{"compound": "a shorted capacitor of polar (Pca21) Hf0.5Zr0.5O2 (001) between Ti-ended TiN(111) electrodes", "system": "8 cation planes thick, ordered alloy, rock-salt TiN strained to fit the film, abrupt single-domain model, polarization counted from cubic fluorite, with 1/2 O removed for each outermost cation at its top interface, polarized toward the top interface", "method": "RPBE on r2SCAN+rVV10 geometries", "remark": "not checked against measurements; the film became distorted at an interface; the reference film became distorted at an interface; includes any change in the interface's reconstruction", "energy of the oxygen-poor interface relative to the stoichiometric one (uncorrected, chemical potential set by O2 at 0 K) [eV per O removed]": 4.71}